Simulation summary

[r²SCAN+rVV10] triclinic C8H6N6O5 in P-1, triclinic: average Bader volume per C atom = 9.2 Å3, average Bader volume per H atom = 5.5 Å3, average Bader volume per O atom = 15.4 Å3, average Bader volume per N atom = 10.8 Å3
[r²SCAN+rVV10] triclinic C17H13BrO2Se in P-1, triclinic: C–H nearest-neighbor distance = 1.08 Å, C–O nearest-neighbor distance = 1.35 Å, distance between nearest carbon atoms = 1.37 Å, O–Se nearest-neighbor distance = 1.66 Å, C–Br nearest-neighbor distance = 1.91 Å
[r²SCAN] orthorhombic Zr5Sn in Cmmm, orthorhombic: g(E_F) = 0.86 per eV per atom
[r²SCAN] orthorhombic Ge2N3H in Cmc2_1, orthorhombic: splitting of the top two valence bands = 0.00 eV
[r²SCAN+U] CsCoVF6 in P-1: magnetization M = 0.00 μB/atom
[r²SCAN+rVV10] tetragonal EuPd2Bi2 in P4/nmm, tetragonal: Pd–Bi nearest-neighbor distance = 2.65 Å, Eu–Pd nearest-neighbor distance = 3.49 Å
[r²SCAN] monoclinic Au8ZnSn2 in C2/m, monoclinic: calculated band gap with SOC = 0.00 eV
[r²SCAN] Y2Ir3PtAl4 in P-4m2: shear modulus = 44.5 GPa, tensile modulus = 121 GPa, Poisson ratio = 0.37, crystallographic density D_x = 9.84 g/cm³, bulk modulus under hydrostatic loading = 151 GPa, universal anisotropy index A^U = 0.13
[HSE06] orthorhombic Au2O(SeO3)2 in Pba2, orthorhombic: calculated lowest direct bandgap = 3.00 eV, calculated band gap with SOC = 3.04 eV, calculated E_g^dir (with SOC) = 3.06 eV
[r²SCAN+U+rVV10] Na3Tl3CoBr8 in R-3m: average Bader charge of Na = 0.87 e, average Bader charge of Tl = 0.67 e, average Bader charge of Co = 1.16 e, average Bader charge of Br = -0.73 e
[r²SCAN+U] monoclinic CsPuCl4 in P2_1/c, monoclinic: on-site magnetic moment m_Pu = 4.69 Bohr magnetons
[r²SCAN+rVV10 shifted to the HSE06 gap] triclinic CsHfCl14 in P1, triclinic: n (λ = 589 nm, E at 25° to b) = 1.65, refractive index (589 nm, 38° from c) = 2.04, refractive index n at 17° from [100] (λ = 589 nm) = 3.08
[r²SCAN] Y2Ni15Ga2 in R-3m: average Bader volume per Y atom = 14.0 Å3, average Bader volume per Ni atom = 12.4 Å3, average Bader volume per Ga atom = 12.6 Å3
[r²SCAN+rVV10] monoclinic Cs3GeS3 in C2/m, monoclinic: shear modulus = 11.9 GPa, tensile modulus = 30.1 GPa, Poisson ratio = 0.27, crystallographic density D_x = 3.91 g/cm³, bulk modulus under hydrostatic loading = 21.2 GPa, universal anisotropy index A^U = 0.45
[r²SCAN] orthorhombic Zr7Co2Pt2 in Imm2, orthorhombic (remark: metallic, and in good metals electrons carry most of the heat): ratio of bulk modulus to shear modulus = 4.39, longitudinal speed of sound = 4.38 km s⁻¹, shear wave velocity = 1.83 km s⁻¹, average elastic wave velocity v_m = 2.07 km s⁻¹, characteristic Debye temperature Θ = 228 K, minimum phonon thermal conductivity = 0.61 W/m-K
[r²SCAN] tetragonal Nb7W in I4/mmm, tetragonal: volume per atom = 17.7 Å3/atom
[r²SCAN+U] V2O3 in Pbca: average Bader charge of V = 1.94 e, average Bader charge of O = -1.29 e
[r²SCAN+rVV10] Rb3Sr2NpSe6 in C2/m: ratio of bulk modulus to shear modulus = 1.75, longitudinal speed of sound = 3.43 km s⁻¹, shear wave velocity = 1.95 km s⁻¹, average elastic wave velocity v_m = 2.17 km s⁻¹, characteristic Debye temperature Θ = 202 K, minimum phonon thermal conductivity = 0.40 W/m-K
[r²SCAN] hexagonal YHS in P-6m2, hexagonal: ΔE_hull = 0.0 meV per atom, E_coh per atom = 4.91 eV atom⁻¹, crystallographic density D_x = 4.45 g/cm³
[r²SCAN] monoclinic MnPd4Pt in P2/m, monoclinic: V_zz(Mn) = 2.62 ×10²¹ V/m², Mn-site field-gradient asymmetry parameter = 0.46, magnitude of the Mn quadrupole coupling constant = 20.9 MHz, highest-frequency Mn NQR line = 6.04 MHz
[r²SCAN] hexagonal Ag5Au in P-62m, hexagonal: n(Ag 4d) per atom summed over filled states = 9.9, occupied Ag 4d band centre relative to E_F = -4.71 eV, n(Au 5d) per atom summed over filled states = 9.8, occupied Au 5d band centre relative to E_F = -4.31 eV
[r²SCAN+rVV10] monoclinic C8H8N2Se in P2_1/c, monoclinic: volume per atom = 10.1 Å3/atom
[r²SCAN] rhombohedral Mg2MoNi9 in R3m, rhombohedral: on-site magnetic moment m_Mo = -0.14 Bohr magnetons
[r²SCAN+U] tetragonal Sr2CaCu3O6 in P4/mmm, tetragonal: average Bader volume per Sr atom = 17.2 Å3, average Bader volume per Ca atom = 10.9 Å3, average Bader volume per Cu atom = 13.8 Å3, average Bader volume per O atom = 12.9 Å3